Calculated properties

In3AlN2As2 (Cm) | DFT-HSE06 | E_f -0.08 eV atom⁻¹
InAl3Sb4 (Cm) | DFT-PBEsol | E_f -0.11 eV atom⁻¹
AuLuSSe (#166) | r2SCAN+D4 | E_f -1.22 eV atom⁻¹
MgZn4S5 (I-4m2) | SCAN (remark: doubtful: it includes the strain energy of another functional's geometry) | E_f -1.09 eV atom⁻¹